Calculated properties

With transition-state theory on optB88-vdW//r2SCAN+rVV10, we obtain for dimethylbis(methylcyclopentadienyl)hafnium adsorbed on a full inhibitor layer of bis(dimethylamino)dimethylsilane (bound by SiMe2(NMe2)2 → SiC4H12N* + C2H6N*; 1.3 per nm²), less one molecule per cell, on clean (110) surface of tungsten (1.48 nm² supercell, gas pressure 10 Pa) (remark: not checked against measurements; the inhibitors move aside, over an unknown barrier; with estimated vibrations) a base-10 logarithm of the equilibrium fractional coverage of the intact adsorbate at 250 °C, without reactions of -0.4.
Calculations on dicarbonyl(methylcyclopentadienyl)(nitrosyl)molybdenum adsorbed on a full inhibitor layer of (dimethylamino)trimethylsilane (bound by SiMe3(NMe2) + H* → SiC3H9* + C2H7N; 2.8 per nm²) on amorphous SiO2 with 4.1 OH per nm² (1.45 nm² cell, gas at 10 Pa) with transition-state theory on ωB97M-V//r2SCAN+rVV10 (remark: not checked against measurements; one patch of a glass that a learned potential made; the slab has a lower form; with estimated vibrations) yield a base-10 logarithm of the equilibrium fractional coverage of the intact adsorbate at 250 °C, without reactions of -8.4.
With transition-state theory on HSE06-D3(BJ)//r2SCAN+rVV10, we obtain for tetrakis(dimethylamido)hafnium adsorbed on a full inhibitor layer of dichlorodimethylsilane (bound by SiMe2Cl2 + H* → SiC2H6Cl* + HCl; 3.3 per nm²) on a-HfO₂ slab with 6.7 surface OH per nm² (1.19 nm² supercell, gas pressure 10 Pa) (remark: not checked against measurements; one patch of a glass that a learned potential made; with estimated vibrations) a base-10 logarithm of the equilibrium fractional coverage of the intact adsorbate at 250 °C, without reactions of -8.5.
Calculations on tetrakis(dimethylamido)hafnium adsorbed on a full inhibitor layer of aniline (bound by aniline → C6H6N* + ½ H2; 3.9 per nm²), less one molecule per cell, on clean (100) surface of copper (1.01 nm² supercell, gas pressure 10 Pa) with transition-state theory on rev-vdW-DF2//r2SCAN+rVV10 (remark: not checked against measurements; with estimated vibrations) yield a base-10 logarithm of the equilibrium fractional coverage of the intact adsorbate at 250 °C, without reactions of -7.1.
Calculations on tetrakis(dimethylamido)hafnium adsorbed on a full inhibitor layer of 1-hexene (bound by BuCHCH2 → C6H11* + ½ H2; 4.4 per nm²), less one molecule per cell, on bare Ru(0001) (1.57 nm² cell, gas at 10 Pa) with transition-state theory on optB88-vdW//r2SCAN+rVV10 (remark: not checked against measurements; with estimated vibrations) yield a base-10 logarithm of the equilibrium fractional coverage of the intact adsorbate at 250 °C, without reactions of -3.0.
With transition-state theory on optB88-vdW//r2SCAN+rVV10, we obtain for bis(ethylcyclopentadienyl)ruthenium adsorbed on a full inhibitor layer of octylphosphonic acid (bound by OctPO3H2 → PC8H18O3* + ½ H2; 5.0 per nm²), less one molecule per cell, on TiN(100) (clean surface) (1.78 nm² supercell, gas pressure 10 Pa) (remark: not checked against measurements; its electronic state is in doubt; with estimated vibrations) a base-10 logarithm of the equilibrium fractional coverage of the intact adsorbate at 250 °C, without reactions of -8.0.
Calculations on tetrakis(dimethylamido)hafnium adsorbed on β-Si₃N₄(0001) surface terminated with 6.0 Si-H and 6.0 NH groups per nm² (1.50 nm² supercell, gas pressure 10 Pa) with transition-state theory on rev-vdW-DF2//r2SCAN+rVV10 (remark: not checked against measurements) yield a base-10 logarithm of the equilibrium fractional coverage of the intact adsorbate at 250 °C, without reactions of -11.5.
Calculations on tetrakis(dimethylamido)hafnium adsorbed on a full inhibitor layer of aniline (bound by aniline → C6H6N* + ½ H2; 3.4 per nm²) on W-terminated WC(0001), bare (0.88 nm² supercell, gas pressure 10 Pa) with transition-state theory on r2SCAN+rVV10 (remark: not checked against measurements; crowded by its periodic images; the layer has a lower form; with estimated vibrations) yield a base-10 logarithm of the equilibrium fractional coverage of the intact adsorbate at 250 °C, without reactions of -6.2.
Calculations on MoCl5 adsorbed on a full inhibitor layer of 1,2-ethanedithiol (bound by ethanedithiol + OH* → C2H5S2* + H2O; 2.7 per nm²) on amorphous Al2O3 with 7.2 OH per nm² (1.11 nm² cell, gas at 10 Pa) with transition-state theory on optB88-vdW//r2SCAN+rVV10 (remark: not checked against measurements; one patch of a glass that a learned potential made; the reference layer relaxed to a lower form; the slab has a lower form; with estimated vibrations) yield a base-10 logarithm of the equilibrium fractional coverage of the intact adsorbate at 400 °C, without reactions of -4.0.
Calculations on H2O adsorbed on a full inhibitor layer of acetic acid (bound by AcOH → C2H3O2* + H*; 3.2 per nm²) on bare TiSi₂ (C54) (001) (1.57 nm² supercell, gas pressure 10 Pa) with transition-state theory on optB88-vdW//r2SCAN+rVV10 (remark: r2SCAN+rVV10 missed its lab check on layers' densities and losses; includes a rearrangement of the surface; the slab has a lower form) yield a base-10 logarithm of the equilibrium fractional coverage of the intact adsorbate at 250 °C, without reactions of -4.7.